Calculated properties

rev-vdW-DF2 predicts that the reaction cyclo[CCHCHCHCHCH]* → cyclo[CCCHCHCHCH]* + H* on Ru/Si-terminated CsCl-type RuSi(110) precovered with 12.3 Si per nm² (0.97 nm² cell) (remark: the barrier may be too high, as the path starts above the reactants' lowest state; the surface itself rearranges) has a carbon-hydrogen distance in the activated complex (bond being broken) of 1.33 Å, a modulus of the imaginary harmonic frequency of the transition structure on a rigid slab of 638 cm⁻¹, a net charge on the adsorbate at the saddle point (Bader partitioning) of -1.21 e and a zero-point energy correction to the forward activation energy of -0.19 eV. binary-encounter-Bethe (BEB) theory on Hartree-Fock orbitals with an ωB97M-V threshold predicts that gaseous NbCl5(PMe3) (name: pentachloro(trimethylphosphine)niobium) (remark: not checked against measurements) has a σ_max (total electron-impact ionization) of 30.3 Å² and an E(σ_max) for electron-impact ionization of 72 eV. RPBE//rev-vdW-DF2 gives SiH₃CH₃* → CH₃* + SiH₃* on Co/Si-terminated CoSi(100) with 13.7 Si/nm² preadsorbed (1.17 nm² cell) (remark: the clean surface was searched harder than the layer; it binds differently on the clean surface; the clean surface's value is doubtful) a transition-state energy relative to that on the clean surface, both referenced to the gas phase of 1.66 eV. r²SCAN on r²SCAN+rVV10 geometries predicts that a Zr atom (in C9H17N2Zr; bonded to 2 N and 5 C, and to 2 O of the surface) of the adsorbed product of the step ZrCp(NMe2)3 → Zr(C5H5)(NMe2)2* + NMe2* on clean wurtzite ZnO(101̄0) (coverage 0.75 per nm²) (remark: the product may have lower forms) has a ground-state QTAIM charge of Zr of 2.39 e, a Zr Bader charge (core-hole state, incl. hole charge) of 2.28 e and an adsorbate's uptake of Bader electrons in response to core ionisation (overstates the charge transfer) of 0.46. r²SCAN ΔSCF on HSE06 geometries predicts that an O atom (bonded to 3 Al at 1.79 to 1.83 Å; 3.2 Å from the defect's centre; 2.9 Å into the amorphous Al2O3 from the interface at the Ga face (0001) of Al0.25Ga0.75N) at a Ga dangling bond (backed by three N) with added F (charge 0; 0.2 Å into the Al0.25Ga0.75N from the interface at the Ga face (0001) of Al0.25Ga0.75N) in a stack of Al2O3 on Al0.25Ga0.75N(0001) (remark: atoms' shifts narrowly missed their lab check; one small model of the interface; the glass has partly ordered) has a XPS binding-energy shift of O 1s from the same atom's defect-free value of -0.28 eV. PBEsol on r²SCAN+rVV10 geometries predicts that a zero-bias MIM junction of FE HfO₂(001) (Pca2_1) with W(110) on both sides (8 cation planes thick, bcc W strained to fit the film, abrupt single-domain model, polarization counted from cubic fluorite, with 1/2 O added for each outermost cation at its top interface, polarized away from the top interface) (remark: not checked against measurements) has a top-interface CBO shift from the stoichiometric-interface value of 0.11 eV. r²SCAN+rVV10 on rescaled rev-vdW-DF2 geometries gives subsurface F interstitial in N-terminated ε-TaN(101̄1) (the most weakly bound atom of an adsorbed layer of 9.5 F atoms/nm² (8 per cell), with the others left on the surface, most stable site up to 2.15 Å deep) (remark: the same calculation in rev-vdW-DF2 missed its lab check on pure metals; metastable, as a structure with another adatom moved lies lower) a ΔE vs. F(ads) of 3.00 eV. HSE06 hybrid DFT gives a C atom (bonded to 4 Si at 1.84 to 1.92 Å; 3.1 Å from the defect's centre; 1.9 Å into the 4H-SiC from the interface) at a C vacancy (charge +2; 3.7 Å into the 4H-SiC from the interface) in a stack of SiO2 on 4H-SiC(1-100) (remark: one small model of the interface) a net charge on C from ground-state IAO population analysis of -1.07 e. PBEsol on HSE06 geometries gives a Mo_Ga center in beta-Ga₂O₃ (space group C2/m) (charge 0, spin 3/2, on the Ga site with 6 O at a mean 2.00 Å, about Cs symmetry, nucleus: Ga with 6 O at 1.93 to 2.08 Å, 3.09 Å from the atom with the most spin, mean of 2 alike) (remark: the isotropic part lacks core polarization) a gallium-69 contact hyperfine constant of 79.9 MHz and a b(⁶⁹Ga) (axial hf term, A∥ = a + 2b) of 0.88 MHz. LAK on r²SCAN geometries predicts that a Zn atom (bonded to 4 O; 3.19 Å from the defect) at an O vacancy holding one H (charge +1; as H on metal; the missing O was bonded to 1 In and 3 Zn; nearest metals Zn at 2.0 Å, Zn at 2.2 Å, In at 2.6 Å, Zn at 2.7 Å and Zn at 3.2 Å) in amorphous In-Zn-O with In:Zn = 1:5 (remark: such values missed their lab check; a learned potential made the glass) has a QCC C_Q for Zn-67 of 34.5 MHz. r2SCAN meta-GGA gives vacancy-compensated Gd-doped Pca2₁ HfO₂, Gd on 6.25% of cation sites and vacancies on 1.56% of O sites ((111) film at -2% biaxial strain, one quasi-random Hf30Gd2O63 cell, uniform polarization reversal through the tetragonal structure) (remark: not checked against measurements) a polarisation switching barrier of 57.8 meV per formula unit, a total energy change on polarization reversal with the dopant configuration frozen of 27.9 meV per formula unit and a Ps = ΔP/2 along the c axis of 50.3 μC/cm2. r²SCAN ΔSCF on r²SCAN+rVV10 geometries predicts that a C atom (bonded to 3 H and C; 1.4 Å above the adsorbate-free surface's top heavy atom) of intact adsorbed AlEt2Cl on α-cristobalite SiO₂(101) slab with single (Q3) silanols at a coverage of 4.9 nm⁻² (coverage 0.61 per nm²) (remark: not checked against measurements) has a core-level C 1s binding-energy shift (relative to C bonded to 3 H and C in gaseous AlEt2Cl, a mean over 2 such atoms) of -0.72 eV, an initial-state part of the C 1s shift (relative to C bonded to 3 H and C in gaseous AlEt2Cl, a mean over 2 such atoms) of 0.01 eV and a final-state (screening) part of the C 1s shift (relative to C bonded to 3 H and C in gaseous AlEt2Cl, a mean over 2 such atoms) of -0.73 eV.